Calculated properties

According to B2GP-PLYP-D3(BJ)//ωB97X-D3(BJ), the gas-phase dissociative electron attachment e⁻ + MoOCl(NMe2) → MoO(NMe2)⁻ + Cl (remark: not checked against measurements; a ground state's spin is unsure; spin-contaminated) has a thermodynamic threshold energy at 0 K of 3.77 eV. At the r²SCAN-D4//ωB97X-D3(BJ) level, the reaction SnH₂I(g) + e⁻ → SnHI⁺(g) + H⁻(g) + e⁻ (remark: not checked against measurements) shows a thermodynamic threshold energy at 0 K of 9.58 eV. At the PBE0-D3(BJ)//ωB97X-D3(BJ) level, the process ScH₂(NH₂)(g) + e⁻ → ScH(NH₂)⁺(g, rearranged) + H(g) + 2e⁻ (remark: not checked against measurements; a ground state's spin is unsure) shows a thermodynamic threshold energy at 0 K of 9.23 eV. According to ωB97M-V//ωB97X-D3(BJ), the polar dissociation of an isolated MoH₆ molecule by electron impact to isomerized MoH₅⁺ and H⁻ (remark: not checked against measurements) has a thermodynamic threshold energy at 0 K of 9.14 eV. According to ωB97M-V//ωB97X-D3(BJ), the gas-phase dissociative electron attachment e⁻ + CF3CH2 → CH2=CF2 + F⁻ (parent molecule: 2,2,2-trifluoroethyl radical) (remark: not checked against measurements) has a thermodynamic threshold energy at 0 K of -0.70 eV. According to r²SCAN-D4//ωB97X-D3(BJ), I⁺ fragment ion production via e⁻ + SnOI₂ → SnOI + I⁺ + 2e⁻ in the gas phase (remark: not checked against measurements) has a thermodynamic threshold energy at 0 K of 12.21 eV. At the ωB97M-V//ωB97X-D3(BJ) level, the gas-phase dissociative electron attachment e⁻ + SnMe3(SiCl3) → SnMe3 + SiCl3⁻ (remark: not checked against measurements) shows a thermodynamic threshold energy at 0 K of 0.03 eV. According to r²SCAN-D4//ωB97X-D3(BJ), the gas-phase ion-pair formation e⁻ + AlMe(hfac) → Al(hfac)⁻ + CH3⁺ + e⁻ (hfac: hexafluoroacetylacetonato) (remark: not checked against measurements) has a thermodynamic threshold energy at 0 K of 10.84 eV.